First-principles data

compound & system & method & remark & binding energy of the occupied level numbered 8 from the HOMO, degenerate sets counted once [eV] \\
\hline
gaseous CdCl2 & name: cadmium dichloride & G0W0@ωB97X-D3(BJ)//ωB97X-D3(BJ) & not checked against measurements & 25.1 \\